Simulation summary

At the PBE level, a neutral vacant carbon site (next to 1 Nb, 4 Ta and 1 Ti) in TiTaNbC<sub>3</sub> (I4mm) (30-atom cell) shows a density of states N(E) averaged over approximately E<sub>F</sub> ± 0.4 eV of 0.324 states/eV per atom. At the PBE+D3(BJ) level, the neutral hydrogen interstitial in fcc potassium (27-atom cell, from the pure elements) (remark: doubtful: it includes the strain energy of another functional's geometry) shows a formation energy of -0.06 eV. At the PBE level, a neutral vacant palladium site in PdZnAl<sub>4</sub> (I222) (under -1.2% of biaxial strain in the (100) plane, 24-atom cell, from the pure elements) shows a formation energy of 2.11 eV. According to PBEsol, Zn substituting for Ga in LiPtGa2 (Fm-3m) (1 in 16) has an a-axis length of 6.098 angstrom, an avg. dopant–NN distance (8 neighbors) of 2.639 angstrom and a ΔV/V (per-atom volumes) of -0.004 %. According to PBE, boron incorporated on the carbon sublattice in Si<sub>2</sub>GeC (P6<sub>3</sub>mc) (1 in 8) has an a-axis length of 3.471 angstrom, a lattice parameter c of 11.95 angstrom, an avg. dopant–NN distance (4 neighbors) of 2.063 angstrom and a ΔV/V (per-atom volumes) of 0.645 %. At the PBE level, the (001) facet of FeMoSi<sub>2</sub> (P2<sub>1</sub>) (4.7 Å film) shows a density of states N(E) averaged over approximately E<sub>F</sub> ± 0.2 eV of 0.866 states/eV per atom, a spin polarization near E<sub>F</sub> of -32.74 % and a max. atomic spin moment m<sub>s</sub> of 1.861 μB. According to SevenNet-l3i5 (machine-learned potential), substitutional lead in gray antimony (Sb) (1 in 32) has a substitutional energy of 0.06 eV. According to PET-OMAD-S (machine-learned potential), Cd substituting for Zn in L12 NbZn3 (Pm-3m) (1 in 24) has a substitutional energy of 0.65 eV. At the PBE+D3(BJ) level, a 2D slab of Sb<sub>3</sub>GaSe<sub>4</sub>Te<sub>2</sub> shows a computed largest spacing between adjacent energy levels near the Fermi level of 0.459 eV and a computed E<sub>gap</sub> (HOMO-LUMO) of 0.459 eV. According to PBE, Cl replacing O (6-fold site) in RuHfSr2O6 (I4/m) (x_Cl = 8.33%) has a density of states N(E) averaged over approximately E<sub>F</sub> ± 0.4 eV of 0.332 states/eV per atom, a spin polarization near E<sub>F</sub> of -71.84 %, a net spin magnetisation per cell of 2.999 μB and a max. atomic spin moment m<sub>s</sub> of 1.276 μB. According to LDA, gold incorporated on the nickel sublattice in C15 HfNi<sub>2</sub> (1 in 16) has a density of states N(E) averaged over approximately E<sub>F</sub> ± 0.4 eV of 0.805 states/eV per atom. According to r2SCAN, tin tungstate (I4<sub>1</sub>md) has an a-axis length of 6.657 angstrom, a lattice parameter c of 6.503 angstrom, a theoretical density of 8.449 g/cm³, a mean nearest-neighbour (NN) spacing of 2.005 angstrom and a minimum nearest-neighbour distance of 1.977 angstrom.